r2SCANh run on Hg5Zn7S12 (C2) finished: theoretical E_gap = 1.82 eV